| Formula | Symmetry | Case | Theory | Remark | Result |
|---|---|---|---|---|---|
| adsorbate-free β-Si3N4(0001) | - | etch step SF6(g) → F (on 1 Si) + SF5 (on 1 N and 1 Si) (SF6 breaking its S-F bond), 1.50 nm² slab model | r2SCAN+rVV10 | the surface is metastable, as it has a lower form; charges from the smooth valence density | total Bader charge of the atoms that came from the gas (after the step, with any gaseous product gone) -0.75 e |
| hydroxylated wurtzite ZnO(10-10) slab with surface densities of 3.0 terminal OH, 3.0 bridging OH and 3.0 H2O per nm² | - | Hf atom (in C9H24HfN3; bonded to 3 N, and to 2 O of the surface) of the adsorbed product of the step O-H* + Hf(NEtMe)4 → O-Hf(NEtMe)3* + HNEtMe, surface coverage 0.75 nm⁻² | PBEsol ΔSCF on r2SCAN+rVV10 geometries | not checked against measurements; the product may have lower forms; less sure for a transition metal in a compound | Hf 4f7/2 core-level shift with respect to Hf bound to 4 N in gas-phase TEMAH -0.32 eV |
| reaction HCl* → Cl* + H* on Si-terminated PtSi(011) (axes b < a < c) precovered with 10.1 F per nm² | - | lateral cell area: 1.58 nm² | r2SCAN+rVV10//rev-vdW-DF2 | the same calculation in rev-vdW-DF2 missed its lab check on clean surfaces' barriers; the surface itself rearranges; the layer rearranges into a lower form than its reference; an adsorbed state may be short-lived; the layer has a lower arrangement that the search missed; the barrier may be far too high, as the path may not begin at the reactant's lowest pose; counts from the reactant's rearranged layer; the top may be too high, as its layer is in a higher form than the reactant's; may include a further rebuilding of the surface; the saddle is mainly another motion than the bond's breaking | E_TS − E_IS, with the adsorbed reactant as initial state 0.49 eV |
| hydroxylated TiO2 (anatase) (001), 4.7 terminal OH/nm^2 | - | reaction O-Ti(OiPr)3* → O-Ti(OH)(OiPr)2* + MeCH=CH2 (alkene elimination; following O-H* + Ti(OiPr)4 → O-Ti(OiPr)3* + iPrOH; the grafted Ti is bonded to one O and one OH of the surface), lateral cell area of 1.28 nm² | rev-vdW-DF2//r2SCAN+rVV10 | not checked against measurements | energy of reaction to the separated products 1.13 eV; reaction energy to the separated products at the best site found 0.87 eV; energy of reaction to the adsorbed products (desorption not included) 0.62 eV; energy cost of desorbing the gaseous product from the surface 0.51 eV |
| reaction TaH(NH2)Cp2* → TaHCp2(NH)* + H* on N-terminated ε-TaN(10-11) | - | - | RPBE//rev-vdW-DF2 | an adsorbate's ring lies on the surface, and has nearly left its metal | E_TS − E_IS, with the adsorbed reactant as initial state 0.27 eV |
| diffusion of the pair of substitutional Mg and a vacancy on Si sites along the (131) twin boundary in C54 TiSi2 | - | a < b < c | GGA-PBEsol | not checked against measurements | migration activation energy E_a,m parallel to [10-1] 1.71 eV; migration barrier in the plane, perpendicular to [10-1] 2.55 eV; migration barrier along the easiest direction, referenced to bulk 0.57 eV; migration barrier in the easiest direction minus the bulk's, plus the segregation energy -1.25 eV |
| gas-phase formation of SiCl2(OCH3)2 and H2 from SiHCl2OCH3 and CH3OH by protonolysis | - | - | CCSD(T)//ωB97X-D3(BJ) | - | reaction enthalpy ΔH_r (298 K) -106.9 kJ/mol |
| diamond-cubic Ge | - | defect pair of an Al substitutional and a F interstitial, at the measured lattice, charge 0, C1 but nearly Cs symmetry, local vibrational mode: the highest of 4, shared by the defect's Al and F | HSE | the cell may be too small | harmonic frequency calculated in the 64-atom host supercell with one k-point 636 cm^-1 |
| amorphous SiOCN with 11 at.% H (Si40O40N18C10H14 model) | - | reaction Si-O + CH3OH → Si-OCH3 + H-O of one molecule with one Si-O bond, for one representative 1.64 Å Si–O bond, attacked Si coordinated by 2 O and 2 C, leaving O by 2 Si, Si–O–Si angle 120° | r2SCAN+rVV10 | the glass is a bond-switching model | calculated gamma-point energy gap of the simulation cell before exposure to the molecule 4.34 eV; calculated HOMO–LUMO gap of the reactant-complex cell at Γ 4.34 eV |
| gas-phase formation of HfH2F2 and HF from HfHF3 and H2 by protonolysis | - | - | ωB97X-D3(BJ) | - | d(Hf–H) of the new bond in the first product 1.85 Å; Mayer bond order (MBO) of the newly formed Hf–H bond in the first product 0.97; Hf Hirshfeld charge (first product) 0.87 e; d(H–F) of the new bond in the second product 0.93 Å; Mayer bond order (MBO) of the newly formed H–F bond in the second product 0.97 |
| decomposition of *SiBr2N(CH3)2 to *N(CH3)2 and *SiBr2 over ScSi(010) terminated by both Sc and Si (lattice constants c < a < b) | - | - | rev-vdW-DF2 | this method missed its lab check; only an estimate, as no saddle converged; further bonds break past the saddle | E_TS − E_IS, with the adsorbed reactant as initial state 0.61 eV |
| beta-Ga2O3 | C2/m | O interstitial, total magnetic moment 0 μB for q = 0 and 1 μB for q = -1, metastable configuration at q = 0 | r²SCAN | one charge is never the lowest (negative U) | ΔQ (0/-1) 5.79 amu^½ Å; maximum ionic displacement between the 0 and -1 charge states 0.85 Å |
| the first transition state in the aqueous cleavage of the Si-N bond of Si(OSiH3)(NH2)2-NHSiH3 (a cluster model of silicon oxynitride) by HF with HCl | - | 3 further explicit waters, etchant at 1 mol/L, its parts already together, associative path; at this point: Si-F forms and 4 H transfers | ωB97M-V/SMD//B3LYP-D4 | - | Wiberg bond index (WBI) for the Si-N bond to the departing group 0.82; IAO charge on the central Si atom 1.80 e; intrinsic atomic orbital (IAO) charge of the departing nitrogen -1.19 e; Wiberg bond index (WBI) for the incipient Si–F bond 0.14 |
| aqueous cleavage of the Zn-O bond of Zn(OH)(H2O)2-OZn(OH)(H2O)2 (a cluster model of an oxide of In, Ga, Zn or Sn, such as IGZO or ITO) by H2O2 (keeping its O-O bond) | - | 1 M etchant, 3 more waters treated explicitly, bond from the metal to the incoming group forms first | ωB97M-V/C-PCM//B3LYP-D4 | this method missed its lab check; includes the metal's uptake of water; the metal may hold too few waters; forms with a further bridge, which can be much lower, were left out | ΔG of the intermediate vs. separated reactants (bond intact, new ligand other than H2O on the metal, 25 °C) -20.3 kJ/mol; free energy of the product complex with respect to the isolated reactants at 25 °C 0.3 kJ/mol |
| low-density non-crystalline InGaZnO4 (mass density 5.24 g/cm³) | - | Ga atom (bonded to 4 O; 3.41 Å from the defect) at interstitial H (charge +1; as a hydroxyl; nearest metals Zn at 2.5 Å, In at 2.7 Å, Zn at 3.0 Å, Zn at 3.1 Å and Ga at 3.4 Å) | r²SCAN | not checked against measurements; a learned potential made the glass; includes a lasting rearrangement of the glass; without the cell's charged background, about 0.2 eV higher per unit of positive charge; with the core hole its sign may differ | initial-state Ga 1s binding energy relative to the average for gallium in the defect-free film -0.16 eV; Ga 1s BE shift (initial state only, same atom, defective minus pristine) -0.22 eV |
| F-43m CdTe host with chlorine incorporated at 1.56% of the tellurium lattice positions (2.3×10²⁰ cm⁻³) | - | periodically arranged neutral dopants, cell fixed to the undoped r2SCAN+rVV10 one | r²SCAN | not checked against measurements | Δ_SOC(E_F − E_C) for the undoped host with rigid bands at the same electron concentration n 0.012 eV |
| Hf0.75Zr0.25O2:Si (Pca2₁, Si on 3.12% of cation sites) | - | σ = 0, Hf23Zr8SiO64 SQS (one configuration), monodomain, direction 1 = longest axis, direction 3 = +P defined from the fluorite structure | GGA-PBEsol | not checked against measurements | elastic constant C11 336 GPa; elastic constant C22 378 GPa; elastic constant C33 378 GPa; elastic constant C23 131 GPa; elastic constant C13 104 GPa; elastic constant C12 129 GPa |
| N-on-O substitutional defect near the amorphous SiO2/amorphous InGaZnO4 heterointerface | - | layer: amorphous InGaZnO4, distance from interface 1: 1.3 Å, bonded atoms: 1 Ga + 2 In | TASK | one site in one model; a metastable level in HSE06; includes a wider rearrangement of the stack; not converged with the cell's size; the same calculation in HSE06 missed its lab check | (+3/+2) charge transition level above the a-InGaZnO4 VBM 1.26 eV |
| OsAl | Pm-3m | vacancy-assisted Ga migration, Os sublattice, paired with V_Os, rich limits at the elemental references or the onset of spontaneous vacancy formation, other compounds not considered | PBEsol on r2SCAN geometries | the same calculation in r2SCAN missed its lab check; an upper bound; diffusion in real samples may be far faster | diffusion activation energy at the equilibrium vacancy concentration under Os-rich conditions 4.29 eV; diffusion activation energy at the equilibrium vacancy concentration under Al-rich conditions 3.59 eV |
| bare rutile GeO2(110) | - | ordered monolayer of the thiol C18H38S (R-SH → RS* + H*, R = octadecyl, H* on a surface anion), 3.74 molecules per nm², 2 per cell | rev-vdW-DF2 | sensitive to the slab's thickness | number of tail bonds in the gauche conformation 0 per cell; average number of molecule–surface bonds 1 per molecule; average distance from the adsorbate's S to the surface Ge atoms it is bonded to 2.33 Å |
| bare (-111) surface of monoclinic HfO2 | - | band of the symmetric C-H stretch of CH3 bonded to Si (the lower in wavenumber of 2 such; one mode per cell) at the reacting site after the step SiMe3Cl → SiMe3* + Cl*, A_cell = 1.3 nm² | GGA-PBEsol | such values missed their lab check in r2SCAN+rVV10; the product may have lower forms | wave number (harmonic) 2894 cm^-1 |
| I-substituted H:Si(100)-(2×1) (1.7 I/nm² replacing H, originally one H per dimer atom) | - | recoil ejection of SiI from the surface, 31.24 eV center-of-mass recoil of SiI along the outward normal, with its Si atom 2.28 Å below the highest atom and 3 Si-Si bonds to the substrate, cell area 1.18 nm², T = 0 K, one trajectory | r2SCAN molecular dynamics | - | potential energy gain after 8.52 fs 0.93 eV; potential energy gain after 17.23 fs 2.67 eV; potential energy gain after 26.05 fs 4.27 eV; potential energy gain after 34.98 fs 5.44 eV; potential energy gain after 44.05 fs 6.32 eV; potential energy gain after 53.26 fs 7.07 eV |
| rhombohedral perovskite LaAlO3 | - | Ga at the Al position, optimal growth conditions for doping, Ga at 0 eV and Al at -3.25 eV on a chemical-potential scale where the pure elements are 0 | r2SCAN with HSE06 band edges | not checked against measurements | formation energy (charge 0, Fermi level at VBM) 0.12 eV; defect formation energy with E_F halfway between the VBM and CBM 0.12 eV |
| HfO2/SiO2 on Si(001) | - | O atom (bonded to 2 Si at 1.60 Å with an angle of 152°; 2.6 Å from the defect's centre; 2.9 Å into the amorphous SiO2 from the SiO2/HfO2 interface nearest the channel's upper face) at interstitial O (charge 0; 1.1 Å into the amorphous SiO2 from the Si/SiO2 interface at the channel's upper face) in a stack | r2SCAN ΔSCF on HSE06 geometries | atoms' shifts narrowly missed their lab check; one small model of the interface; atoms move off their sites | O 1s core-level shift relative to the mean binding energy inside the defect-free amorphous SiO2 on the channel's upper face -0.05 eV |
| indium gallium oxide (amorphous, 3 In per 1 Ga) | - | O atom (bonded to 2 In and 1 Ga at 1.82 to 2.13 Å), melt-quench model no. 8, without defects | LAK on r2SCAN geometries | such values missed their lab check; a learned potential made the glass | ¹⁷O quadrupolar coupling constant C_Q 5.16 MHz |
| Rh-on-Rh(111) thermal ALD with Rh[MeC(NMe)2](CO)2 and (CH3)3CNH2 half-cycles | - | doses: 10 Pa for 2 s then 100 Pa for 10 s, with 5 s purges, Me-amd: N,N'-dimethylacetamidinate | a mean-field microkinetic model on rev-vdW-DF2 (worse than guessing on published processes) | this model missed its lab check; the model has no sink for the precursor's carbon, so any that stays limits growth; no growth of Rh, with solid C favoured; that may be false, as this functional puts deposition too far uphill | net GPC (Rh, 200 °C) 0.0060 atoms/nm² |
| α-Al2O3 | R-3c | Ir at the Al position, charge -3, spin 1/2, about C1 symmetry, nucleus: Al with 6 O at 1.89 to 2.08 Å, 2.56 Å from the atom with the most spin | DD-PBE0 on HSE06 geometries | this charge is never the stable one; the isotropic part lacks core polarization | ²⁷Al Fermi contact coupling A_iso 28.1 MHz; b(²⁷Al) = (A_∥ − A_iso)/2 4.45 MHz |
| wurtzite GaN | P63mc | defect pair of Fe at the Ga position and a N interstitial, total magnetic moment 4 μB for q = +2 and 3 μB for q = +1 | r²SCAN | the spin is unsure; may be a broken-symmetry spin state; one charge would lose its carrier to a band; from an extrapolated curve; such values missed their lab check | ΔE_rel at q = +2, initial geometry q = +1 0.61 eV; dimensionless Huang–Rhys coupling constant S for the defect relaxing in charge state +2 from its charge +1 geometry 19 |
| alpha-cristobalite SiO2 (101) surface carrying 4.9 × 10¹⁴ single silanols/cm² | - | band of the bend of CH bonded to two C (mixed with the rock of CH3 bonded to O; the 2nd highest in wavenumber of 8 such; 2 modes per cell) at the reacting site after the step O-H* + SiPh(OMe)3 → O-SiPh(OMe)2* + MeOH, A_cell = 1.6 nm² | r2SCAN+rVV10 | such values missed their lab check in r2SCAN+rVV10; the product may have lower forms | intensity-weighted harmonic frequency ΣI_iω_i/ΣI_i 1208 cm^-1 |
| adsorbate-free Sc2O3(111) (bixbyite) | - | top Sc atom (originally bonded to 5 O) carrying 3 hfac (the surface has 3 H on its O atoms), A = 1.67 nm² per surface cell | r2SCAN+rVV10 | a state may be metastable; crowded by its periodic images | Bader charge on Sc 2.12 e; total Bader charge of the ligands -2.61 e; Δz(Sc), outward positive 1.50 Å; smallest bond length linking the scandium atom to the surface 1.93 Å; remaining back-bond count of the Sc atom to the surface 3 |
| 4H-SiC | - | defect pair of vanadium at the Si position and a H interstitial, 4H polytype, charge +1, spin 1/2, on the quasi-cubic site of Si, about C1 symmetry, nucleus: Si with 4 C at 1.85 to 1.95 Å and 1 V at 2.58 Å, 2.58 Å from the atom with the most spin | HSE | the isotropic part lacks core polarization | eigenvalue of A(²⁹Si) closest to zero -13.5 MHz; intermediate-magnitude principal value of the ²⁹Si hyperfine tensor -14.5 MHz; ²⁹Si principal hyperfine coupling constant of largest magnitude -15.6 MHz |
| bixbyite In2O3 | Ia-3 | As on O's site, charge +2, spin 1/2, about C1 symmetry, nucleus: In with 6 O at 2.10 to 2.24 Å, 3.27 Å from the atom with the most spin | DD-PBE0 on HSE06 geometries | this charge is never the stable one | quadrupolar coupling constant C_Q of ¹¹⁵In 174 MHz; atomic spin population (Voronoi partitioning) 0.002 electrons |